Simulation summary

rVV10 gives a neutral selenium antisite on the tungsten site (Se_{W}) (next to 4 S and 2 Se) in NbW3S2Se6 (Imm2) (24-atom cell) a N(E) within ~0.4 eV of EF of 0.269 states/eV per atom.
DFT (LDA) gives VNi2Ga (I4/mmm) a N(E) within ~0.2 eV of EF of 0.924 states/eV per atom and a ⟨vF⟩ of 2.029 10⁵ m/s.